Computed values

formula, symmetry, system, method, remark, result
LiC6, P6/mmm, under -3% of biaxial strain in the (0001) plane, PW91, -, mean density of states in a window of roughly ±0.4 eV centred on EF 0.162 states/eV per atom
Ca₃SiO, No. 74, "neutral vacant Si site, 30-site supercell, all Δμ = 0 relative to the elemental phases", MACE-MPA-0 (machine-learned potential), -, formation energy 3.1 eV
Au₂P₃TeI₂, No. 6, -, DFT (PBE), -, formation enthalpy 0.0 eV per atom
cadmium dichloride (CdCl₂), No. 166, "nanosheet, 1 ML", PBE+D3(BJ), -, cleavage energy Ecl 0.2 J m-2
elemental silicon (Si), -, "(110) face, H-passivated thin film, t = 17.4 Å", DFT-LDA, -, ionization potential (IP) 4.8 eV
isoferroplatinum (Pt₃Fe), -, "(111) face, 4.5 Å thick film", vdW-DF-cx, not the ground state, computed band gap 0.0 eV
BiCuSeO, No. 129, "substitutional Br on the Se site, 1 in every 8 substituted", DFT (PBEsol), -, a-axis length 3.955 Å; unit-cell parameter c 8.917 Å; average distance from the impurity site to the 4 nearest atoms 3.107 Å; lattice volume change on a per-atom basis 3.281 %
LiSbSe₂, No. 8, "(010) face, 8.4 Å thick film", DFT-LDA, -, ionization potential (IP) 5.0 eV